{"compound": "LiBi₂VO₆", "space_group": "Cc", "system": "start: HSE06", "method": "G0W0@HSE06 (with r2SCAN's spin-orbit coupling added)", "lowest direct QP gap from one-shot GW on HSE06 with spin-orbit interaction included [eV]": 4.05, "G0W0+SOC offset of the lowest direct gap above the band gap (HSE06 starting point) [eV]": 0.03}
{"compound": "Rb3SbTe4", "space_group": "R3c", "system": "start: HSE06", "method": "G0W0@HSE06 (with r2SCAN's spin-orbit coupling added)", "lowest direct QP gap from one-shot GW on HSE06 with spin-orbit interaction included [eV]": 2.00, "G0W0+SOC offset of the lowest direct gap above the band gap (HSE06 starting point) [eV]": 0.00}